DFT results

compound & case & method & remark & result \\
\hline
α-quartz SiO2(0001) with 9.7 geminal silanols per nm² & ordered monolayer of the aminosilane C16H34F3NSi (O-H* + R-SiMe2(NMe2) → O-SiMe2R* + HNMe2, R = 12,12,12-trifluorododecyl), 2.44 molecules per nm², 2 per cell & BEEF-vdW on rev-vdW-DF2 geometries & not checked against measurements & reaction energy per molecule (from the uncoated surface and the gas, negative if favourable) -1.27 eV \\
H:Ge(100)-(2×1) with one Ge–H bond per dimer atom & ordered monolayer of the alkene C6H12 (Ge-H* + R-CH=CH2 → Ge-CH2CH2R*, R = butyl), 3.13 molecules per nm², 1 per cell & r2SCAN+rVV10 on rev-vdW-DF2 geometries & not checked against measurements & reaction energy per molecule (from the uncoated surface and the gas, negative if favourable) -1.73 eV \\
bare (0001)-oriented ruthenium surface & ordered monolayer of the carboxylic acid C11H5F17O2 (R-COOH → RCOO* + ½ H2, R = 1H,1H,2H,2H-perfluorodecyl), 2.65 molecules per nm², 1 per cell & rev-vdW-DF2 & not checked against measurements & reaction energy per molecule (from the uncoated surface and the gas, negative if favourable) -2.00 eV; reaction energy per area (from the uncoated surface and the gas, negative if favourable) -5.3 eV/nm²; work function of the uncoated surface 5.35 eV \\
bare (100)-oriented copper surface & ordered monolayer of the thiol C2H6S (R-SH → RS* + ½ H2, R = ethyl), 4.51 molecules per nm², 2 per cell & r2SCAN+rVV10 on rev-vdW-DF2 geometries & not checked against measurements; without the metal adatoms that real thiolates bind & reaction energy per molecule (from the uncoated surface and the gas, negative if favourable) -1.79 eV \\
unfunctionalized Cu$_2$O(111) & ordered monolayer of the carboxylic acid C3H6O2 (R-COOH → RCOO* + H*, R = ethyl, H* on a surface anion), 3.23 molecules per nm², 1 per cell & r2SCAN+rVV10 on rev-vdW-DF2 geometries & not checked against measurements; a non-stoichiometric surface may be more stable; protons moved, so the layer isn't quite the equation's product; includes a rearrangement of the surface & reaction energy per molecule (from the uncoated surface and the gas, negative if favourable) -1.78 eV \\
bare (111)-oriented platinum surface & ordered monolayer of the thiol C4H10S (R-SH → RS* + ½ H2, R = butyl), 4.28 molecules per nm², 2 per cell & r2SCAN+rVV10 on rev-vdW-DF2 geometries & not checked against measurements & reaction energy per molecule (from the uncoated surface and the gas, negative if favourable) -1.94 eV; work function of the uncoated surface 5.84 eV \\
unfunctionalized AlN(10$\bar{1}$0) & ordered monolayer of the thiol C18H38S (R-SH → RS* + H*, R = octadecyl, H* on a surface anion), 3.24 molecules per nm², 1 per cell & r2SCAN+rVV10 on rev-vdW-DF2 geometries & not checked against measurements & reaction energy per molecule (from the uncoated surface and the gas, negative if favourable) -4.52 eV \\
bare (111)-oriented gold surface & ordered monolayer of the carboxylic acid C9H18O2 (R-COOH → RCOO* + ½ H2, R = octyl), 3.92 molecules per nm², 2 per cell & BEEF-vdW on rev-vdW-DF2 geometries & not checked against measurements; without the herringbone reconstruction & reaction energy per molecule (from the uncoated surface and the gas, negative if favourable) -0.01 eV; work function of the uncoated surface 5.39 eV \\
bare m-ZrO$_2$($\bar{1}$11) surface & ordered monolayer of the carboxylic acid C9H18O2 (R-COOH → RCOO* + H*, R = octyl, H* on a surface anion), 2.25 molecules per nm², 1 per cell & BEEF-vdW on rev-vdW-DF2 geometries & not checked against measurements & reaction energy per molecule (from the uncoated surface and the gas, negative if favourable) -2.27 eV \\
anatase-type TiO$_2$ with a clean exposed (101) plane & ordered monolayer of the thiol C4H10S (R-SH → RS* + H*, R = butyl, H* on a surface anion), 5.17 molecules per nm², 2 per cell & rev-vdW-DF2 & not checked against measurements; protons moved, so the layer isn't quite the equation's product & reaction energy per molecule (from the uncoated surface and the gas, negative if favourable) -1.01 eV; reaction energy per area (from the uncoated surface and the gas, negative if favourable) -5.2 eV/nm² \\
bare m-HfO$_2$(001) surface & ordered monolayer of the amine C8H19N (R-NH2 → RNH2*, R = octyl), 3.79 molecules per nm², 1 per cell & r2SCAN+rVV10 on rev-vdW-DF2 geometries & not checked against measurements & reaction energy per molecule (from the uncoated surface and the gas, negative if favourable) -2.32 eV \\
bare W(110) & ordered monolayer of the alkyne C14H26 (R-C≡CH → RCC* + ½ H2, R = dodecyl), 4.04 molecules per nm², 2 per cell & rev-vdW-DF2 & not checked against measurements & reaction energy per molecule (from the uncoated surface and the gas, negative if favourable) -4.67 eV; reaction energy per area (from the uncoated surface and the gas, negative if favourable) -18.9 eV/nm²; work function of the uncoated surface 5.07 eV \\